Computed values

HSE06 run on Sc2GeSiO7 (space group Cm), ε_biax = +1.6% in the (010) plane finished: theoretical minimum direct band gap = 6.503 eV
GFN1-xTB (tight binding) run on In3PAs2 (space group Imm2) (remark: without LO-TO splitting) finished: maximum zone-center phonon frequency (no LO-TO splitting) = 326 1/cm
revPBE run on LuVIn intermetallic (space group Fmm2) finished: theoretical E_gap = 0.00 eV
MACE-MPA-0 (machine-learned potential) run on copper calcium tin selenide Cu2CaSnSe4 (space group I-42m) finished: C44 = 9.26 GPa, Poisson's ratio νH in the Hill approximation = 0.407, longitudinal wave velocity of the polycrystalline aggregate = 3.537 km/s, transverse acoustic velocity vT in polycrystalline form = 1.401 km/s, ΘD (elastic) = 158.6 K
PET-OMAD-S (machine-learned potential) run on YAl5N6 (space group P-3m1) finished: volume = 9.3 Å³/atom
PBE run on Rb3BrI2 (space group P-3m1), constrained to the K3BrI2 lattice finished: mean nearest-neighbor separation = 3.477 Å, average distance from the Rb site to its 6 nearest neighbors = 3.505 Å
r2SCAN run on CdInAlO4 (space group R3m) finished: theoretical minimum direct band gap = 1.604 eV
GLLB-SC run on strontium aluminum titanium oxide SrAl2TiO6 (space group R32), under an applied pressure of 3 GPa finished: hole conductivity effective mass (directional harmonic mean) = 1.425 m0
r2SCAN run on RuCuAl2 intermetallic (space group Cmme), uniaxial strain ε = -2.4% along [100] finished: longest center-to-vertex distance in the Cu coordination polyhedron = 2.886 Å, mean transverse strain ε_trans = 0.522 %
LDA run on niobium carbide (space group Fm-3m), constrained to the HfC lattice (remark: doubtful) finished: C11 = 474.9 GPa, Poisson's ratio νH in the Hill approximation = 0.180, longitudinal wave velocity of the polycrystalline aggregate = 7.840 km/s [measured: unstrained NbC (fcc, Fm-3m): Poisson's ratio 0.21; unstrained NbC (rock salt, Fm-3m): C11 620 GPa (single crystal)]
PBEsol run on scandium tin oxide Sc2SnO5 (space group Cmcm) finished: volume = 13.4 Å³/atom
mBJ run on MgZnGe2O6 (space group R3), constrained to the MgZnSn2O6 lattice finished: theoretical E_gap = 3.55 eV
SevenNet-0 (machine-learned potential) run on magnesium copper oxide MgCu3O4 (space group P3m1) finished: lowest ω_opt(Γ) (< 0 if imaginary) = 46.86 1/cm
PBEsol run on potassium lutetium sulfide (space group R-3m), ε_biax = -3% in the (10-10) plane finished: static εr = 11.6
PBEsol run on titanium tungsten carbide Ti5WC3 (space group Cm), shear strain of +3.38% between the [010] and [100] directions finished: theoretical E_gap = 0.00 eV
PBE run on ZrTiFe4 (space group P-3m1) finished: ΔHf = -0.27 eV per atom